When a V_Se[0] center (next to 1 Ti and 2 Zr) in a sheet of ZrTi2Se6 (27-site supercell) is calculated with vdW-DF2, the work function is 5.31 eV.
We ran MS1 on a ScV2(101) slab (I4/mmm) (9.0 Å thick film) and found that its work function is 3.52 eV.
When a CaNi4Ge6(001) slab (I-42m) (4.4 Å thick film) is calculated with r2SCAN, the work function is 4.52 eV.
When a MgZr2N3(001) slab (Pnma) (4.8 Å thick film) is calculated with HSE06, the work function is 2.77 eV.
When a Zr2TiSi2(100) slab (P4/mbm) (13.6 Å thick film) is calculated with PBEsol, the work function is 3.56 eV.
We ran r²SCAN+SOC on a MgZn2-type CaCd2(10-10) slab (10.3 Å thick film) and found that its work function is 3.17 eV.
We ran PBEsol+SOC on the (110) surface of Mg3Pr (Fm-3m) (5.2 Å film) and found that its work function is 3.46 eV.
We ran SG4 on the (001) surface of Hf2Ni3Cu4 (C2/m) (12.0 Å film) and found that its work function is 4.66 eV.
When the (101) surface of VRu3Ge2 (P4/mmm) (8.5 Å film) is calculated with r2SCAN, the work function is 4.40 eV.
We ran HSE06 on a RuCoNiAl(100) slab (I-4m2) (3.6 Å thick film) (remark: doubtful) and found that its work function is 4.38 eV.
We ran PBEsol on the (110) surface of BaSrAl2 (Cmcm) (8.8 Å film) and found that its work function is 2.76 eV.
When a thin film exposing the (001) face of Cu2Al (thickness: approx. 11 Å) is calculated with r2SCAN (remark: doubtful), the work function is 4.52 eV.
When a NiCu(10-11) slab (R-3m) (4.3 Å thick film) is calculated with HSE06 (remark: doubtful), the work function is 4.27 eV.
We ran v2-sregTM on a Si4C3Ge(010) slab (Pmn21) (11.5 Å thick film) and found that its work function is 4.54 eV.
We ran r2SCAN on a LaGa4Al(110) slab (Cmcm) (4.3 Å thick film) and found that its work function is 3.32 eV.
We ran PBEsol on a Bi5Sb7(010) slab (Cm) (19.9 Å thick film) and found that its work function is 4.26 eV.